Calculated properties

hexagonal ZnK3CsSb2 [No. 194] | r2SCAN+SOC | valence-band spin-splitting energy: 0.00 meV | valence-band spin-splitting constant: 0.00 eV Å | conduction band spin-splitting energy: 0.00 meV | conduction-band spin-splitting coefficient α: 0.00 eV Å
tetragonal Pa2CeCaO8 [No. 119] | r2SCAN+SOC | valence-band spin-splitting energy: 0.00 meV | conduction band spin-splitting energy: 0.00 meV
monoclinic ordered SiSe0.5S1.5 [No. 8] | r2SCAN+SOC | valence-band spin-splitting energy: 11 meV | conduction band spin-splitting energy: 4 meV
C11H7NO6 [P-1] | r2SCAN+SOC | valence-band spin-splitting energy: 0.00 meV | valence-band spin-splitting constant: 0.00 eV Å | conduction band spin-splitting energy: 0.00 meV | conduction-band spin-splitting coefficient α: 0.00 eV Å
olivine-type Cd2GeO4 | r2SCAN+SOC | valence-band spin-splitting energy: 0.00 meV | valence-band spin-splitting constant: 0.00 eV Å | conduction band spin-splitting energy: 0.00 meV | conduction-band spin-splitting coefficient α: 0.00 eV Å
trigonal AcTlI [No. 164] | r2SCAN+SOC | valence-band spin-splitting energy: 0.00 meV | valence-band spin-splitting constant: 0.00 eV Å | conduction band spin-splitting energy: 0.00 meV | conduction-band spin-splitting coefficient α: 0.00 eV Å
ZnSO4 [I-4] | r2SCAN+SOC | valence-band spin-splitting energy: 0.00 meV | conduction band spin-splitting energy: 0.00 meV
orthorhombic NiFr2Po2 [No. 71] | r2SCAN+SOC | valence-band spin-splitting energy: 0.00 meV | valence-band spin-splitting constant: 0.00 eV Å | conduction band spin-splitting energy: 0.00 meV | conduction-band spin-splitting coefficient α: 0.00 eV Å
monoclinic SOCl2 [No. 14] | r2SCAN+SOC | valence-band spin-splitting energy: 0.00 meV | valence-band spin-splitting constant: 0.00 eV Å | conduction band spin-splitting energy: 0.00 meV | conduction-band spin-splitting coefficient α: 0.00 eV Å
P4N4F8 [P21/c] | r2SCAN+SOC | valence-band spin-splitting energy: 0.00 meV | valence-band spin-splitting constant: 0.00 eV Å | conduction band spin-splitting energy: 0.00 meV | conduction-band spin-splitting coefficient α: 0.00 eV Å
orthorhombic VK3Te2Se2 [No. 42] | r2SCAN+SOC | valence-band spin-splitting energy: 0.00 meV | conduction band spin-splitting energy: 0.00 meV | conduction-band spin-splitting coefficient α: 0.09 eV Å
trigonal AcLi3P2 [No. 164] | r2SCAN+SOC | valence-band spin-splitting energy: 0.00 meV | valence-band spin-splitting constant: 0.00 eV Å | conduction band spin-splitting energy: 0.00 meV | conduction-band spin-splitting coefficient α: 0.00 eV Å
hexagonal Li2B10H10 [No. 181] | r2SCAN+SOC | valence-band spin-splitting energy: 0.00 meV | conduction band spin-splitting energy: 0.00 meV
rhombohedral Al2TlNaCl8 [No. 148] | r2SCAN+SOC | valence-band spin-splitting energy: 0.00 meV | valence-band spin-splitting constant: 0.00 eV Å | conduction band spin-splitting energy: 0.00 meV | conduction-band spin-splitting coefficient α: 0.00 eV Å
orthorhombic BaGeO3 | r2SCAN+SOC | valence-band spin-splitting energy: 4 meV | conduction band spin-splitting energy: 0.00 meV
orthorhombic AcCaAsH2 [No. 63] | r2SCAN+SOC | valence-band spin-splitting energy: 0.00 meV | valence-band spin-splitting constant: 0.00 eV Å | conduction band spin-splitting energy: 0.00 meV | conduction-band spin-splitting coefficient α: 0.00 eV Å
orthorhombic C4H3N3O [No. 33] | r2SCAN+SOC | valence-band spin-splitting energy: 0.00 meV | conduction band spin-splitting energy: 0.00 meV
trigonal GaHgSCl [No. 156] | r2SCAN+SOC | valence-band spin-splitting energy: 4 meV | conduction band spin-splitting energy: 0.00 meV
monoclinic K2CeN6O18 [No. 14] | r2SCAN+SOC | valence-band spin-splitting energy: 0.00 meV | valence-band spin-splitting constant: 0.00 eV Å | conduction band spin-splitting energy: 0.00 meV | conduction-band spin-splitting coefficient α: 0.00 eV Å
C14H10N4 [P-1] | r2SCAN+SOC | valence-band spin-splitting energy: 0.00 meV | valence-band spin-splitting constant: 0.00 eV Å | conduction band spin-splitting energy: 0.00 meV | conduction-band spin-splitting coefficient α: 0.00 eV Å
rhombohedral ScCuOS [No. 166] | r2SCAN+SOC | valence-band spin-splitting energy: 0.00 meV | valence-band spin-splitting constant: 0.00 eV Å | conduction band spin-splitting energy: 0.00 meV | conduction-band spin-splitting coefficient α: 0.00 eV Å
monoclinic C8H12N2O6 [No. 4] | r2SCAN+SOC | valence-band spin-splitting energy: 0.00 meV | conduction band spin-splitting energy: 0.00 meV
cubic SnPtYLi [No. 216] | r2SCAN+SOC | valence-band spin-splitting energy: 30 meV | conduction band spin-splitting energy: 8 meV | conduction-band spin-splitting coefficient α: 0.20 eV Å
tetragonal SbCl4F [No. 82] | r2SCAN+SOC | valence-band spin-splitting energy: 12 meV | conduction band spin-splitting energy: 0.00 meV
orthorhombic Al2Sr5Si2N8 [No. 60] | r2SCAN+SOC | valence-band spin-splitting energy: 0.00 meV | valence-band spin-splitting constant: 0.00 eV Å | conduction band spin-splitting energy: 0.00 meV | conduction-band spin-splitting coefficient α: 0.00 eV Å
cubic TiPbO3 | r2SCAN+SOC | valence-band spin-splitting energy: 0.00 meV | valence-band spin-splitting constant: 0.00 eV Å | conduction-band spin-orbit splitting Δ_SO: 0.036 eV | conduction band spin-splitting energy: 0.00 meV | conduction-band spin-splitting coefficient α: 0.00 eV Å
Ba2Sc2O5 [C2/c] | r2SCAN+SOC | valence-band spin-splitting energy: 0.00 meV | valence-band spin-splitting constant: 0.00 eV Å | conduction band spin-splitting energy: 0.00 meV | conduction-band spin-splitting coefficient α: 0.00 eV Å
monoclinic C4H12N14O2 [No. 14] | r2SCAN+SOC | valence-band spin-splitting energy: 0.00 meV | valence-band spin-splitting constant: 0.00 eV Å | conduction band spin-splitting energy: 0.00 meV | conduction-band spin-splitting coefficient α: 0.00 eV Å
AcRe2O8Br [C2/m] | r2SCAN+SOC | valence-band spin-splitting energy: 0.00 meV | valence-band spin-splitting constant: 0.00 eV Å | conduction band spin-splitting energy: 0.00 meV | conduction-band spin-splitting coefficient α: 0.00 eV Å
orthorhombic MgSiN2 [No. 33] | r2SCAN+SOC | valence-band spin-splitting energy: 0.00 meV | conduction band spin-splitting energy: 0.00 meV
RbLuP2S6 [P-1] | r2SCAN+SOC | valence-band spin-splitting energy: 0.00 meV | valence-band spin-splitting constant: 0.00 eV Å | conduction band spin-splitting energy: 0.00 meV | conduction-band spin-splitting coefficient α: 0.00 eV Å
rhombohedral Tl2RaPo2 [No. 166] | r2SCAN+SOC | valence-band spin-splitting energy: 0.00 meV | valence-band spin-splitting constant: 0.00 eV Å | conduction band spin-splitting energy: 0.00 meV | conduction-band spin-splitting coefficient α: 0.00 eV Å